| crystal | space group | system | functional | remark | result |
|---|---|---|---|---|---|
| a-Ga-Zn-O (cation ratio Ga:Zn = 1:2) | - | O atom (neighbours Zn at 1.84 Å (which has 3 O), Zn at 1.98 Å (4 O), Zn at 2.00 Å (4 O), Zn at 2.02 Å (4 O); 3.3 Å from the defect) at an O vacancy (charge +2; the missing O was bonded to 4 Zn; nearest metals Zn at 2.4 Å, Zn at 2.5 Å, Zn at 2.7 Å, Zn at 2.8 Å and Zn at 3.2 Å) | r2SCAN with a full core hole | such values missed their lab check; a learned potential made the glass | shift of the onset of the O K-edge absorption (relative to the same atom without the defect) -0.40 eV; shift of the centroid of the O K-edge absorption (relative to the same atom without the defect) 0.37 eV |
| bare Ta(110) surface | - | ordered monolayer of the carboxylic acid C12H24O3 (R-COOH → RCOO* + ½ H2, R = 11-hydroxyundecyl) | BEEF-vdW on rev-vdW-DF2 geometries | this kind of calculation missed its lab check; at one density or more, a carboxylate has bent over, and binds through its carbon too | packing density with the lowest energy per molecule (out of 3.72, 4.35 and 5.21) 3.72 molecules/nm² |
| the reaction Cu(hfac)2(g) + [AlCl3]2(g) + 21/2 H2(g) → CuAl(s) + Al(hfac)Cl2(g) + CH3CCH(g) + C2H4(g) + 4 HCl(g) + 2 H2O(g) + 6 HF(g) | - | hfac: hexafluoroacetylacetonate | RPBE//rev-vdW-DF2 | this method missed its lab check, putting depositions too far uphill | electronic reaction energy -2.28 eV; reaction free energy with each gas at 1 bar (200 °C) -4.13 eV; reaction free energy with each gas at 1 bar (300 °C) -4.74 eV; reaction free energy with each gas at 1 bar (400 °C) -5.32 eV |
| CH adsorbed on the Ir(100) surface | - | - | rev-vdW-DF2 | - | net Bader charge on the adsorbate -0.41 e; work function change on adsorption (one adsorbate per 1.19 nm²) -0.17 eV; highest harmonic wavenumber of the adsorbate 2961 cm-1 |
| amorphous In-Ga-Zn oxide (In:Ga:Zn = 2:1:2) | - | O atom (bonded to 3 In; 3.69 Å from the defect) at interstitial H (charge +1; as a hydroxyl; nearest metals In at 2.6 Å, Zn at 2.7 Å, In at 2.7 Å, Ga at 2.7 Å and In at 3.0 Å) | r2SCAN | not checked against measurements; a learned potential made the glass; without the cell's charged background, about 0.2 eV higher per unit of positive charge; with the core hole its sign may differ | initial-state O 1s binding-energy shift (relative to its element's mean in the defect-free film) -0.40 eV; initial-state O 1s binding-energy shift (relative to the same atom without the defect) 0.09 eV |
| [Sn(C3H2O4)(OH)]⁻(aq) | - | distorted trigonal pyramidal, singlet, ligand bound by 2 carboxyl O; ligand, in any protonation state: malonate | B3LYP-D4/C-PCM with no outer waters | - | O-H bond length of the most positive H 0.970 Å; zero-point energy 173.0 kJ/mol; coordination number of Sn 3 |
| beta-gallium oxide | - | missing O atom adjacent to a Li dopant on a Ga site, O site: 3-fold Ga coordination, mean distance 1.91 Å, Ga site: 6-fold O coordination, mean distance 2.00 Å, net moment 1 μB (q = -1) and 0 μB (q = -2), metastable geometry for q = -2 | HSE06 + one-dimensional multiphonon theory | one charge is never the lowest (negative U); the host also self-traps holes; from an extrapolated curve; other routes probably dominate; such values missed their lab check badly, and real capture can be far faster | direct multiphonon capture cross-section at 300 K (hole capture at charge -2) 1.1e-19 cm²; direct multiphonon capture cross-section at 150 K (hole capture at charge -2) 1.5e-20 cm²; direct multiphonon capture cross-section at 450 K (hole capture at charge -2) 8.2e-19 cm²; direct multiphonon capture coefficient at 300 K (hole capture at charge -2) 6.6e-13 cm³/s; activation energy of the capture cross-section near 300 K (hole capture at charge -2) 0.11 eV |
| Co (cobalt) | Fm-3m | fully relaxed (111)[1-10] shear deformation | RPBE | - | true shear stress (at 1.4% shear strain) 1.00 GPa; true shear stress (at 3.5% shear strain) 2.39 GPa; true shear stress (at 7% shear strain) 4.06 GPa; true shear stress (at 10.5% shear strain) 4.69 GPa; true shear stress (at 11.4% shear strain) 4.75 GPa; true shear stress (at 12.2% shear strain) 4.80 GPa |
| As at the Σ7 (321)[-111] symmetric tilt grain boundary in bcc Mo | - | substituting on the most open Mo site, one solute atom per 0.93 nm² | r2SCAN | this method missed its lab check | segregation energy from a substitutional site in bulk Mo (negative if bound) -0.57 eV |
| a-Ga-Zn-O (cation ratio Ga:Zn = 1:1) | - | Zn atom (bonded to 4 O; 3.92 Å from the defect) at an O vacancy (charge 0; the missing O was bonded to 2 Ga and 1 Zn; nearest metals Ga at 1.7 Å, Zn at 1.9 Å, Ga at 2.9 Å, Ga at 3.0 Å and Ga at 3.6 Å) | HSE06 on r2SCAN geometries | such values missed their lab check; a learned potential made the glass; includes a lasting rearrangement of the glass | quadrupole coupling C_Q of ⁶⁷Zn 15.6 MHz |
| α-cristobalite SiO2(101) with 4.9 single silanols per nm² | - | band of the C-O stretch of O bonded to C and Hf (mixed with the rock of CH3 bonded to C; the higher in wavenumber of 2 such; one mode per cell) at the reacting site after the step O-H* + Hf(OiPr)4 → O-Hf(OiPr)3* + iPrOH, 1.6 nm² cell | PBEsol | another conformer than in r2SCAN+rVV10; the product may have lower forms | mean length of the stretching bonds 1.413 Å |
| bimolecular gas-phase abstraction step SiCl3 + ZrF4 → SiCl3F + ZrF3 | - | - | ωB97M-V//ωB97X-D3(BJ) | - | Eckart tunneling factor at the highest transition state (100 °C) 1; Eckart tunneling factor at the highest transition state (200 °C) 1; Eckart tunneling factor at the highest transition state (300 °C) 1; Eckart tunneling factor at the highest transition state (400 °C) 1 |